When a C atom (bonded to 1 C at 1.58 Å and 3 Si at 1.89 to 1.96 Å; 1.7 Å from the defect's centre; 3.7 Å into the 4H-SiC from the interface) at a Si vacancy (charge -1; spin moment 1 μB; 2.2 Å into the 4H-SiC from the interface) in a stack of SiO₂-covered 4H-SiC(11-20) is calculated with HSE06 ΔSCF (remark: atoms' shifts narrowly missed their lab check; one small model of the interface; the mean of any spin-split line; includes a wider rearrangement of the stack; atoms move off their sites), the C 1s CLS vs. the mean BE inside defect-free 4H-SiC is 0.46 eV.
When a C atom (bonded to 3 C and S) of gaseous tert-butanethiol (tBuSH) (isolated molecule) is calculated with all-electron r2SCAN ΔSCF on r2SCAN+rVV10 geometries, the C 1s binding energy shift relative to C bonded to 4 H in gas-phase CH₄ is 0.65 eV.
We ran PBEsol ΔSCF on r2SCAN geometries on N at the C position paired with a Si antisite on the C site in 4H-SiC (P6₃mc) (4H polytype, charge -1, on the C site with 4 Si at 1.89 Å and the C site with 4 Si at 1.88 to 1.90 Å, atom: C with 4 Si at 1.85 to 1.90 Å, 3.0 Å from the defect) (remark: such values missed their lab check) and found that its carbon 1s core-electron binding energy minus its value at the same site in the defect-free lattice is -0.74 eV and its ΔEB(C 1s) relative to the perfect-crystal C site average is -0.77 eV.
We ran HSE06 ΔSCF on r2SCAN+rVV10 geometries on a C atom (in C7H12NOZr; bonded to H, 2 C and Zr; one of 5 alike) of the adsorbed product of the step O-Zr(C5H5)(NMe2)2* + H2O → O-Zr(C5H5)(NMe2)(OH)* + HNMe2 (earlier: ZrCp(NMe2)3 binds at O-H and loses NMe2 as HNMe2) on amorphous Ta₂O₅ with a surface OH density of 4.7 nm⁻² (coverage 0.79 per nm²) (remark: not checked against measurements; one small patch, and a learned potential made the glass; the surface is metastable, as it has a lower form; the product may have lower forms) and found that its C 1s core-level shift (CLS) vs. C bonded to H, 2 C and Zr in gas-phase ZrCp(NMe2)3 is -0.06 eV.
We ran r2SCAN ΔSCF on r2SCAN+rVV10 geometries on a C atom (bonded to 3 H and Pt; one of 3 alike) of intact adsorbed Pt(MeCp)Me3 on clean Ge(100)-p(2×2) surface with asymmetric dimers (coverage 0.78 per nm²) (remark: not checked against measurements; partly dissociated, with a bond stretched by over 18%; at best metastable, as a reacted form is lower) and found that its core-level C 1s binding-energy shift (relative to C bonded to 3 H and Pt in gaseous Pt(MeCp)Me3) is -1.16 eV, its initial-state part of the C 1s shift (relative to C bonded to 3 H and Pt in gaseous Pt(MeCp)Me3) is 0.72 eV and its final-state (screening) part of the C 1s shift (relative to C bonded to 3 H and Pt in gaseous Pt(MeCp)Me3) is -1.88 eV.
We ran RPBE ΔSCF on r2SCAN+rVV10 geometries on a C atom (bonded to 3 H and Si; one of 3 alike) of intact adsorbed SiMe3(OH) on clean Mo(110) (coverage 0.89 per nm²) (remark: not checked against measurements) and found that its core-level C 1s binding-energy shift (relative to C bonded to 3 H and Si in gaseous SiMe3(OH), after adding the adsorbate-free surface's work function) is -0.95 eV.
We ran PBEsol ΔSCF on r2SCAN+rVV10 geometries on a C atom (bonded to H, 2 C and Ru, and to Hf of the surface) of intact adsorbed Ru(EtCp)2 on F/a-HfO₂ at 6.7 F atoms nm⁻² (coverage 0.84 per nm²) (remark: not checked against measurements; one small patch, and a learned potential made the glass; the surface is metastable, as it has a lower form) and found that its core-level C 1s binding-energy shift (relative to C bonded to H, 2 C and Ru in gaseous Ru(EtCp)2, 1.43, 1.43 and 2.18 Å from its heavy neighbours) is 0.30 eV.
When a C atom (bonded to O and 3 C) of intact adsorbed tBuOH on clean Ir(111) (coverage 0.98 per nm²) is calculated with PBEsol ΔSCF on r2SCAN+rVV10 geometries (remark: not checked against measurements), the core-level C 1s binding-energy shift (relative to C bonded to O and 3 C in gaseous tBuOH, after adding the adsorbate-free surface's work function) is -0.24 eV.